First-principles data

At the HLE17 level, AlInSi2S6 (space group P312) shows an effective mass of electrons of 0.34 m_e.
At the r2SCAN+D3(BJ) level, a sheet of ZrSe2 (space group P-6m2) (1 layer) shows a heat of formation of -1.33 eV/atom.
According to DFT-HSE06, the (001) facet of calcium orthosilicate (space group #15) (14.9 Å thick layer) has a calculated smallest valence-to-conduction band gap at the same k-point of 5.555 eV.
At the HSE06+D3(BJ) level, a sheet of aurous iodide (space group #12) (1 layer thick) shows an electron affinity χ of 2.90 eV.
According to DFT-r2SCAN, a Sc-on-Ca substitution (site 2 of 2) in As2Ca3P (space group #189) (1 out of 18) has a ΔE_sub of 0.12 eV.
At the DFT-r2SCAN level, the (11-20) facet of Co2La (space group #191) (9.7 Å thick layer) (remark: doubtful) shows a work function Φ of 3.06 eV.
According to HSE12, the (10-10) facet of Cu5Rh (space group #155) (7.6 Å thick layer) has a work function Φ of 4.39 eV.
According to DFT-HSE06, AlGaSc (space group #62) (remark: doubtful: it includes the strain energy of another functional's geometry) has a heat of formation of -0.59 eV/atom.
At the MACE-MPA-0 (machine-learned potential) level, ThRh2B2C (space group I4/mmm) (remark: without LO-TO splitting) shows a maximum zone-center phonon frequency (no LO-TO splitting) of 1038 cm^-1.
According to SevenNet-l3i5 (machine-learned potential), ClCs3F2 (space group #164) has a K0 of 14 GPa.
At the DFT-PBEsol level, the (010) facet of Li3Ni2O6Sb (space group #12) (4.5 Å thick layer) shows a γ_surf of 1.34 J/m².
According to SG4, BeC2Mg3 (space group #224) has an average volume per atom of 11.7 Å3/atom.